First-principles data

MACE-MPA-0 (machine-learned potential) run on (010)-oriented In5Ag surface (space group #65), 19.6 Å thick layer finished: surface formation energy = 0.32 J/m²
r2SCAN+SOC run on HfPd2Cu (space group I4/mmm), (100) surface, 3.9 Å film finished: vacuum work function = 4.34 eV
HSE06 run on SnRhZr6 (space group #200), Pt(Rh) center, site fraction 1/4 (remark: doubtful: it includes the strain energy of another functional's geometry) finished: ΔE_sub = -1.12 eV
vdW-DF2 run on AgPt4 (space group #166), neutral V(Pt) center (next to 3 Ag and 9 Pt), 35-atom simulation cell finished: DOS near EF (about ±0.4 eV) = 1.186 states/eV per atom
LC-ωPBE run on geikielite (TiMgO3) (space group #148) finished: calculated largest spacing between adjacent energy levels near the Fermi level = 10.78 eV, calculated HOMO-LUMO gap = 10.78 eV; vs experiment: band gap 3.7 eV (298 K)
PBEsol run on SnRbCsBr6 (space group #216) finished: compression modulus = 12 GPa
r2SCAN run on (001)-oriented Au2VNb2 surface (space group #139), 15.2 Å thick layer finished: average nearest-neighbor distance = 2.778 Å, vertical distance between the film's topmost and bottommost nuclei = 13.77 Å, separation of the closest pair of atoms = 2.740 Å
PET-OMAD-S+D3(BJ) (machine-learned potential) run on Bi2S2Te (space group #160) finished: Hill-averaged shear modulus GH = 21.57 GPa, Young's modulus (Voigt–Reuss–Hill average) = 56.02 GPa, single-crystal elastic constant C11 = 79.26 GPa, single-crystal elastic constant C12 = 25.59 GPa, single-crystal elastic constant C13 = 37.05 GPa, single-crystal elastic constant C33 = 60.48 GPa
PET-MAD-S 1.6 (machine-learned potential) run on RbK2Bi (space group P-6m2) finished: average volume per atom = 47.3 Å³/atom
r2SCAN+SOC run on AlB2-type MgB2, Zr(Mg) center, site fraction 1/24 (remark: doubtful: it includes the strain energy of another functional's geometry) finished: ΔE_sub = -2.33 eV
HISS run on LaCrS3 (space group Pnma), Sb substituting for S (next to 2 Cr), 1 in 24 finished: calculated largest spacing between adjacent energy levels near the Fermi level = 0.401 eV, calculated HOMO-LUMO gap = 0.401 eV, net spin magnetisation per cell = 25 μB, largest atomic spin magnetic moment = 3.177 μB
HSE06 run on VWMo2Si8 (space group Cmm2), (010) surface, 11.7 Å film finished: DOS near EF (about ±0.2 eV) = 0.362 states/eV per atom
r2SCAN run on elpasolite CrNaRb2F6, Ba(Rb) center, site fraction 1/6 finished: cell parameter a = 8.419 Å, average distance from the impurity site to the 12 nearest atoms = 2.884 Å, relative change in volume per atom = 0.924 %
HSE06 run on ZnGeSn2O6 (space group #146), Bi(Ge) center, site fraction 1/4 (remark: doubtful: it includes the strain energy of another functional's geometry) finished: ΔE_sub = 0.75 eV
PBEsol run on ScLi2KSb2 (space group #12) (remark: doubtful: the gap is so narrow that the bands may be inverted) finished: effective mass of electrons = 0.76 m_e
r2SCAN+D3(BJ)-ATM run on ZrHf2SeTe5 (space group #156), Y(Hf) center (next to 3 Se and 3 Te), 25% Y substitution finished: DOS near EF (about ±0.4 eV) = 0.252 states/eV per atom
HSE06 run on PdScGe (space group #157), Pb(Ge) center (next to 6 Pd and 3 Sc), site fraction 1/9 (remark: doubtful: it includes the strain energy of another functional's geometry) finished: ΔE_sub = 1.11 eV
PBEsol run on In5GaAs3Sb3 (space group Cm), neutral As-on-In antisite (site 2 of 5), 36-atom cell, from the pure elements (remark: doubtful) finished: E_f = 1.19 eV
r2SCAN run on InNb4C2O (space group #187) finished: cell parameter a = 3.185 Å, c-axis lattice parameter = 12.49 Å
HSE06 run on In2ScN3 (space group #71), neutral V(In) center, 30-atom simulation cell (remark: doubtful: the moment doesn't fit the electron count, so bands are partly filled on this k-mesh) finished: calculated largest spacing between adjacent energy levels near the Fermi level = 1.208 eV, calculated HOMO-LUMO gap = 0.000 eV, net spin magnetisation per cell = 2.75 μB, largest atomic spin magnetic moment = 0.525 μB
MACE-MPA-0 (machine-learned potential) run on TiO (space group #225) finished: compression modulus = 218 GPa
MVS run on AlIn6PSb6 (space group #1), neutral V(Sb) center (site 6 of 6), 28-atom simulation cell finished: calculated largest spacing between adjacent energy levels near the Fermi level = 0.378 eV, calculated HOMO-LUMO gap = 0.000 eV
LDA run on LiNbO2 (space group P63/mmc), Br substituting for O, 1 in 16 (remark: doubtful: it includes the strain energy of another functional's geometry) finished: ΔE_sub = 6.68 eV
GLLB-SC run on CdI2 (space group #164), sheet, 1L finished: calculated bandgap = 3.89 eV; vs experiment: bulk CdI2 (phase not stated): band gap 3.48 eV